Simulation summary

- wurtzite GaN (P6<sub>3</sub>mc, hexagonal), substitutional manganese impurity at the gallium site (Mn<sub>Ga</sub>), ground-state configuration in each charge state: HSE06 (remark: not checked against measurements) formation energy change ΔE<sub>form</sub> of the defect in charge state 0 for a -1.5% hydrostatic change in cell volume 26 meV, formation energy change ΔE<sub>form</sub> of the defect in charge state 0 for a +1.5% hydrostatic change in cell volume -26 meV, formation energy at -2% (001) biaxial strain relative to the unstrained crystal, q = 0 12 meV, formation energy at +2% (001) biaxial strain relative to the unstrained crystal, q = 0 -182 meV, ΔE<sub>form</sub> (-1% strain, uniaxial stress ∥ [100], q = 0, most stable orientation) -20 meV, ΔE<sub>form</sub> (+1% strain, uniaxial stress ∥ [100], q = 0, most stable orientation) -44 meV
- Mg_Hf substitutional defect in the TiN(001)/m-HfO<sub>2</sub>(010)/TiN(001) heterostructure, distance to the outermost electrode plane 3.2 Å, interface 1, in HfO<sub>2</sub> (monoclinic), coordination 7 O, sheet density 9.4×10¹³ cm⁻²: r2SCAN (remark: one site in one model; not checked against measurements) formation energy at the electrode's Fermi level (against hcp Mg and hcp Hf) 1.08 eV
- Pt<sub>2</sub>Si(2 1 3) surface (I4/mmm, tetragonal), outer planes as cut: Pt/Pt/Si/Pt at depths of 0.0/0.7/1.0/1.3 Å, axes: 4.0 × 4.0 × 6.0 Å: r2SCAN+rVV10//rev-vdW-DF2 (remark: not checked against measurements) electron work function 4.93 eV; vs experiment: Pt2Si (I4/mmm): work function = 5.6 eV
- gas-phase dissociation SnCl3(dmae)⁺ (rearranged) → SnCl2(dmae)⁺ + Cl, dmae: 2-dimethylaminoethoxo: ωB97M-V//ωB97X-D3(BJ) (remark: not checked against measurements) D(0 K) 1.84 eV
- H<sub>3</sub>O⁺-mediated hydrolytic rupture of the Ta–N bond of the oxidized tantalum nitride surface model TaO(OH)<sub>2</sub>-NHTaO(OH)<sub>2</sub> in aqueous acid, 1 M etchant, +3 explicit H2O, hydrolytic cleavage: B3LYP-D4/C-PCM (remark: this method missed its lab check; the metal has fewer neighbors than in many solids, so may react far more easily than its film; the metal may hold too few waters; ωB97M-V's barriers on metals are below measured ones; forms with a further bridge, which can be much lower, were left out) Gibbs free energy increase at 25 °C between the two points that define the ωB97M-V barrier 33.6 kJ/mol
- thin Cu<sub>2</sub>O layer, melted and quenched, on top of an fcc-Cu(111) surface, layer loading 41 atoms per square nanometre, mean of 2 model structures, 89 Å² cell in plane: r2SCAN (remark: not checked against measurements; a learned potential made the layer) fraction of reflected electrons with conserved in-plane wavevector 0.38, fraction of electron reflection that is interband 0.00
- gaseous BClI2, name: chlorodiiodoborane: ωB97M-V without VV10//ωB97X-D3(BJ) (remark: not checked against measurements) orientationally averaged static electronic polarizability 14.5 Å³
- amorphous Si2N2O with 1.7 NH2, 3.4 OH and 3.4 NH per nm², reaction O-H* + HfCl4 → O-HfCl3* + HCl at a full inhibitor layer of (dimethylamino)trimethylsilane (bound by SiMe3(NMe2) + H* → SiC3H9* + C2H7N; 2.5 per nm²), 1.18 nm² cell, gas at 10 Pa: transition-state theory on optB88-vdW//r2SCAN+rVV10 (remark: not checked against measurements; from a constrained structure, not a true saddle; its edge-sharing tetrahedra may be unusually reactive; one patch of a glass that a learned potential made; the slab has a lower form; with estimated vibrations) log10 k<sub>fwd</sub> (k<sub>fwd</sub> in s⁻¹, adsorbed reactant) at 250 °C -8.6
- gas-phase dissociation Ru(iPrCp)⁻ → Ru + iPrCp⁻: ωB97M-V//ωB97X-D3(BJ) (remark: not checked against measurements; a ground state's spin is unsure; an atom's spin-orbit lowering may be too small) D(0 K) 1.99 eV
- amorphous In-Ga-Zn-O (In:Ga:Zn = 1:3:2), O atom (bonded to 2 Ga and 1 Zn at 1.86 to 1.99 Å), defect-free, melt-quenched sample 3: LAK on r2SCAN geometries (remark: such values missed their lab check; a learned potential made the glass) C_Q (e²qQ/h) of ¹⁷O 4.11 MHz
- the reaction Mo((CH3)3CN)2(N(CH3)2)2* → Mo((CH3)3CN)2(CH3NCH2)(N(CH3)2)* + H* on Mo(321): r2SCAN+rVV10//rev-vdW-DF2 (remark: the same calculation in rev-vdW-DF2 missed its lab check; only an estimate, as no saddle converged; further bonds break past the saddle) activation energy (E<sub>a</sub>) relative to the adsorbed reactant state 0.43 eV, TS energy vs. gas-phase reactant -4.88 eV
- V_O defect in amorphous In-Ga-Zn oxide, In/Ga/Zn = 5/1/3, number of atoms: 168, sample index: 1: HSE06 (relaxed in HSE06) + transition-state theory with r2SCAN prefactors (remark: a learned potential made the glass; not checked against measurements; a lower path may be missing) activation energy of diffusion for the defect in the +2 charge state, 100–400 °C 1.19 eV, log10 of the Arrhenius prefactor of the diffusivity in cm²/s for charge +2 between 100 and 400 °C -2.9